Relaxed structures from a DFT study of HBr adsorbed on AlN(10-10), with one NH2 on each top Al and one H on each top N

They can include metastable forms and reference structures, such as a clean host or a free molecule. Learned potentials proposed many of the starting structures, and made any amorphous part.

A slab (Al48BrH37N60), relaxed in r2SCAN+rVV10 with the first 72 atoms held:
146
Lattice="10.556 0 0 -4.6852 8.7729 0 0 0 31" pbc="T T F"
H 1.182 0.505 5
H 3.92 1.971 5
H 6.657 3.428 5
H -1.161 4.895 5
H 1.577 6.352 5
H 4.315 7.818 5
H 2.739 0.37 5.476
H 5.476 1.83 5.475
H 8.215 3.294 5.476
H 0.396 4.754 5.475
H 3.135 6.218 5.476
H 5.872 7.679 5.476
N 1.778 0.233 5.77
N 4.515 1.695 5.77
N 7.253 3.156 5.771
N -0.566 4.62 5.77
N 2.173 6.081 5.771
N 4.91 7.544 5.77
H 8.093 1.277 6.665
H 0.274 2.738 6.665
H 3.012 4.201 6.665
H 5.75 5.662 6.665
H -2.068 7.125 6.665
H 0.67 8.586 6.665
Al 1.391 0.721 7.49
Al 4.128 2.183 7.49
Al 6.866 3.645 7.49
Al -0.952 5.107 7.49
Al 1.786 6.569 7.49
Al 4.524 8.031 7.49
N 8.298 0.921 7.607
N 0.48 2.384 7.607
N 3.218 3.846 7.607
N 5.955 5.308 7.607
N -1.863 6.77 7.607
N 0.875 8.232 7.607
N 3.023 0.95 8.423
N 5.761 2.412 8.423
N -2.057 3.875 8.423
N 0.681 5.337 8.423
N 3.418 6.799 8.423
N -4.4 8.261 8.423
Al 6.633 0.752 8.457
Al 9.371 2.214 8.457
Al 1.553 3.676 8.457
Al 4.29 5.138 8.457
Al 7.028 6.6 8.457
Al -0.79 8.062 8.457
Al 0.003 0.001 10.213
N 6.924 0.212 10.232
Al 2.741 1.463 10.213
N -0.894 1.674 10.232
Al 5.479 2.925 10.213
N 1.843 3.136 10.232
Al -2.339 4.387 10.213
N 4.581 4.598 10.232
Al 0.398 5.849 10.213
N -3.237 6.06 10.232
Al 3.136 7.311 10.213
N -0.499 7.522 10.232
Al 5.278 0.001 11.131
N 1.648 0.213 11.116
Al 8.016 1.463 11.131
N 4.386 1.676 11.116
Al 0.198 2.925 11.131
N 7.124 3.138 11.116
Al 2.936 4.387 11.131
N -0.695 4.6 11.116
Al 5.673 5.849 11.131
N 2.043 6.062 11.116
Al -2.145 7.311 11.131
N 4.781 7.524 11.116
Al 1.369 0.731 12.905
N 8.295 0.944 12.919
Al 4.107 2.194 12.906
N 0.477 2.406 12.919
Al 6.845 3.656 12.906
N 3.215 3.869 12.919
Al -0.974 5.118 12.906
N 5.952 5.331 12.92
Al 1.764 6.58 12.906
N -1.866 6.793 12.92
Al 4.502 8.042 12.905
N 0.872 8.255 12.92
Al 6.65 0.732 13.823
N 3.016 0.942 13.803
Al -1.169 2.194 13.821
N 5.753 2.405 13.806
Al 1.57 3.656 13.821
N -2.065 3.868 13.807
Al 4.307 5.118 13.822
N 0.672 5.329 13.806
Al -3.511 6.579 13.823
N 3.409 6.791 13.804
Al -0.773 8.042 13.822
N -4.408 8.252 13.803
Al 10.541 0.022 15.577
N 6.931 0.219 15.612
Al 2.724 1.483 15.577
N -0.887 1.681 15.609
Al 5.462 2.946 15.581
N 1.853 3.144 15.608
Al 8.2 4.405 15.583
N 4.589 4.606 15.611
Al 0.382 5.869 15.582
N -3.228 6.066 15.614
Al 3.118 7.332 15.579
N -0.491 7.529 15.613
N 1.651 0.19 16.425
N 4.388 1.653 16.428
N 7.127 3.115 16.432
N -0.689 4.575 16.434
N 2.046 6.04 16.43
N 4.783 7.504 16.425
Al 8.037 1.451 16.546
Al 0.222 2.909 16.542
Al 2.956 4.375 16.544
Al 5.691 5.842 16.543
Al -2.126 7.301 16.541
Al 0.613 8.765 16.545
H 1.439 0.548 17.366
H 4.18 2.012 17.369
H 6.924 3.468 17.376
H -0.888 4.92 17.381
H 1.842 6.39 17.374
H 4.579 7.859 17.369
N 8.422 0.958 18.266
N 0.616 2.397 18.254
N 3.339 3.881 18.263
N 6.063 5.363 18.265
N -1.748 6.827 18.276
N 0.993 8.281 18.268
H 1.582 2.534 18.535
H 9.381 1.116 18.558
H 4.297 4.03 18.564
H 7.02 5.494 18.574
H -0.788 7.003 18.56
H 1.958 8.404 18.557
H 7.824 1.256 19.026
H 0.037 2.723 19.017
H 2.734 4.142 19.03
H 5.461 5.63 19.032
H -2.347 7.168 19.019
H 0.409 8.583 19.038
Br -1.503 4.583 20.481
H -1.408 3.634 21.543

A slab (Al48BrH37N60), relaxed in r2SCAN+rVV10 with the first 72 atoms held:
146
Lattice="10.556 0 0 -4.6852 8.7729 0 0 0 31" pbc="T T F"
H 1.182 0.505 5
H 3.92 1.971 5
H 6.657 3.428 5
H -1.161 4.895 5
H 1.577 6.352 5
H 4.315 7.818 5
H 2.739 0.37 5.476
H 5.476 1.83 5.475
H 8.215 3.294 5.476
H 0.396 4.754 5.475
H 3.135 6.218 5.476
H 5.872 7.679 5.476
N 1.778 0.233 5.77
N 4.515 1.695 5.77
N 7.253 3.156 5.771
N -0.566 4.62 5.77
N 2.173 6.081 5.771
N 4.91 7.544 5.77
H 8.093 1.277 6.665
H 0.274 2.738 6.665
H 3.012 4.201 6.665
H 5.75 5.662 6.665
H -2.068 7.125 6.665
H 0.67 8.586 6.665
Al 1.391 0.721 7.49
Al 4.128 2.183 7.49
Al 6.866 3.645 7.49
Al -0.952 5.107 7.49
Al 1.786 6.569 7.49
Al 4.524 8.031 7.49
N 8.298 0.921 7.607
N 0.48 2.384 7.607
N 3.218 3.846 7.607
N 5.955 5.308 7.607
N -1.863 6.77 7.607
N 0.875 8.232 7.607
N 3.023 0.95 8.423
N 5.761 2.412 8.423
N -2.057 3.875 8.423
N 0.681 5.337 8.423
N 3.418 6.799 8.423
N -4.4 8.261 8.423
Al 6.633 0.752 8.457
Al 9.371 2.214 8.457
Al 1.553 3.676 8.457
Al 4.29 5.138 8.457
Al 7.028 6.6 8.457
Al -0.79 8.062 8.457
Al 0.003 0.001 10.213
N 6.924 0.212 10.232
Al 2.741 1.463 10.213
N -0.894 1.674 10.232
Al 5.479 2.925 10.213
N 1.843 3.136 10.232
Al -2.339 4.387 10.213
N 4.581 4.598 10.232
Al 0.398 5.849 10.213
N -3.237 6.06 10.232
Al 3.136 7.311 10.213
N -0.499 7.522 10.232
Al 5.278 0.001 11.131
N 1.648 0.213 11.116
Al 8.016 1.463 11.131
N 4.386 1.676 11.116
Al 0.198 2.925 11.131
N 7.124 3.138 11.116
Al 2.936 4.387 11.131
N -0.695 4.6 11.116
Al 5.673 5.849 11.131
N 2.043 6.062 11.116
Al -2.145 7.311 11.131
N 4.781 7.524 11.116
Al 1.37 0.732 12.906
N 8.295 0.944 12.919
Al 4.107 2.194 12.906
N 0.477 2.406 12.919
Al 6.845 3.656 12.906
N 3.215 3.869 12.92
Al -0.974 5.118 12.906
N 5.952 5.33 12.92
Al 1.764 6.58 12.905
N -1.866 6.793 12.92
Al 4.502 8.042 12.905
N 0.872 8.255 12.919
Al 6.649 0.732 13.821
N 3.015 0.943 13.805
Al -1.168 2.194 13.821
N 5.753 2.405 13.807
Al 1.569 3.656 13.822
N -2.066 3.867 13.806
Al 4.308 5.117 13.823
N 0.672 5.329 13.804
Al -3.511 6.58 13.822
N 3.41 6.79 13.803
Al -0.773 8.043 13.822
N -4.407 8.253 13.803
Al 10.542 0.021 15.577
N 6.931 0.219 15.609
Al 2.724 1.484 15.581
N -0.885 1.681 15.608
Al 5.462 2.943 15.583
N 1.851 3.144 15.611
Al 8.2 4.406 15.582
N 4.59 4.604 15.614
Al 0.38 5.87 15.579
N -3.229 6.067 15.613
Al 3.118 7.333 15.577
N -0.492 7.53 15.612
N 1.65 0.191 16.428
N 4.389 1.653 16.432
N 7.129 3.112 16.434
N -0.691 4.577 16.43
N 2.045 6.042 16.425
N 4.784 7.501 16.425
Al 8.04 1.446 16.542
Al 0.218 2.913 16.544
Al 2.953 4.38 16.543
Al 5.692 5.838 16.542
Al -2.125 7.303 16.545
Al 0.614 8.762 16.546
H 1.442 0.55 17.369
H 4.186 2.006 17.376
H 6.93 3.459 17.38
H -0.896 4.929 17.374
H 1.842 6.396 17.369
H 4.571 7.858 17.366
N 8.434 0.934 18.254
N 0.602 2.418 18.263
N 3.324 3.902 18.265
N 6.069 5.364 18.276
N -1.745 6.819 18.268
N 0.998 8.271 18.266
H 9.4 1.069 18.534
H 1.559 2.568 18.564
H 4.28 4.032 18.575
H 7.03 5.538 18.561
H -0.78 6.945 18.558
H 1.958 8.428 18.558
H 7.856 1.258 19.018
H -0.004 2.677 19.03
H 2.721 4.17 19.032
H 5.471 5.704 19.019
H -2.329 7.12 19.037
H 0.401 8.573 19.026
Br 6.307 3.119 20.481
H 6.396 2.166 21.54

A slab (Al48BrH37N60), relaxed in r2SCAN+rVV10 with the first 72 atoms held:
146
Lattice="10.556 0 0 -4.6852 8.7729 0 0 0 31" pbc="T T F"
H 1.182 0.505 5
H 3.92 1.971 5
H 6.657 3.428 5
H -1.161 4.895 5
H 1.577 6.352 5
H 4.315 7.818 5
H 2.739 0.37 5.476
H 5.476 1.83 5.475
H 8.215 3.294 5.476
H 0.396 4.754 5.475
H 3.135 6.218 5.476
H 5.872 7.679 5.476
N 1.778 0.233 5.77
N 4.515 1.695 5.77
N 7.253 3.156 5.771
N -0.566 4.62 5.77
N 2.173 6.081 5.771
N 4.91 7.544 5.77
H 8.093 1.277 6.665
H 0.274 2.738 6.665
H 3.012 4.201 6.665
H 5.75 5.662 6.665
H -2.068 7.125 6.665
H 0.67 8.586 6.665
Al 1.391 0.721 7.49
Al 4.128 2.183 7.49
Al 6.866 3.645 7.49
Al -0.952 5.107 7.49
Al 1.786 6.569 7.49
Al 4.524 8.031 7.49
N 8.298 0.921 7.607
N 0.48 2.384 7.607
N 3.218 3.846 7.607
N 5.955 5.308 7.607
N -1.863 6.77 7.607
N 0.875 8.232 7.607
N 3.023 0.95 8.423
N 5.761 2.412 8.423
N -2.057 3.875 8.423
N 0.681 5.337 8.423
N 3.418 6.799 8.423
N -4.4 8.261 8.423
Al 6.633 0.752 8.457
Al 9.371 2.214 8.457
Al 1.553 3.676 8.457
Al 4.29 5.138 8.457
Al 7.028 6.6 8.457
Al -0.79 8.062 8.457
Al 0.003 0.001 10.213
N 6.924 0.212 10.232
Al 2.741 1.463 10.213
N -0.894 1.674 10.232
Al 5.479 2.925 10.213
N 1.843 3.136 10.232
Al -2.339 4.387 10.213
N 4.581 4.598 10.232
Al 0.398 5.849 10.213
N -3.237 6.06 10.232
Al 3.136 7.311 10.213
N -0.499 7.522 10.232
Al 5.278 0.001 11.131
N 1.648 0.213 11.116
Al 8.016 1.463 11.131
N 4.386 1.676 11.116
Al 0.198 2.925 11.131
N 7.124 3.138 11.116
Al 2.936 4.387 11.131
N -0.695 4.6 11.116
Al 5.673 5.849 11.131
N 2.043 6.062 11.116
Al -2.145 7.311 11.131
N 4.781 7.524 11.116
Al 1.369 0.73 12.91
N 8.295 0.943 12.92
Al 4.104 2.193 12.906
N 0.478 2.404 12.922
Al 6.843 3.653 12.904
N 3.213 3.868 12.92
Al -0.971 5.119 12.902
N 5.951 5.33 12.919
Al 1.768 6.584 12.907
N -1.865 6.795 12.919
Al 4.503 8.043 12.908
N 0.873 8.257 12.919
Al 6.652 0.732 13.827
N 3.011 0.949 13.819
Al -1.168 2.186 13.82
N 5.747 2.401 13.799
Al 1.571 3.653 13.821
N -2.059 3.861 13.79
Al 4.303 5.123 13.818
N 0.677 5.326 13.798
Al -3.514 6.582 13.819
N 3.413 6.799 13.813
Al -0.773 8.047 13.819
N -4.409 8.256 13.813
N 6.942 0.227 15.617
Al 2.72 1.476 15.603
N -0.88 1.663 15.619
Al 5.458 2.953 15.569
N 1.841 3.139 15.629
Al 8.193 4.412 15.556
N 4.569 4.602 15.601
Al 0.385 5.878 15.566
N -3.233 6.067 15.6
Al 3.129 7.342 15.598
N -0.483 7.534 15.598
Al 5.867 8.771 15.601
N 1.664 0.181 16.449
N 4.391 1.662 16.439
N 7.121 3.131 16.38
N -0.693 4.581 16.406
N 2.04 6.052 16.423
Al 0.184 2.926 16.492
Al 2.947 4.401 16.537
Al -2.109 7.276 16.537
N 4.793 7.487 16.458
Al 0.622 8.754 16.544
Al 8.025 1.487 16.557
Al 5.699 5.805 16.551
H 6.897 3.522 17.313
H -0.954 4.966 17.329
H 4.256 1.931 17.414
H 1.821 6.448 17.352
H 4.719 7.778 17.443
H 1.472 0.337 17.452
N 6.07 5.142 18.211
N -1.692 6.687 18.213
N 8.279 1.328 18.33
N 3.058 4.043 18.339
N 1.011 8.255 18.255
N 0.505 2.694 18.377
H -0.73 6.801 18.508
H 1.433 3.126 18.599
H 6.952 5.473 18.593
H 1.89 8.644 18.592
H 3.88 3.602 18.734
H 8.937 0.756 18.85
H 0.509 1.722 18.759
H -0.219 3.16 18.919
H 2.866 4.833 18.947
H 5.389 5.295 18.944
H 7.689 1.821 18.986
H -2.28 7.012 18.977
H 0.338 8.347 19.005
Br -4.27 8.46 19.622
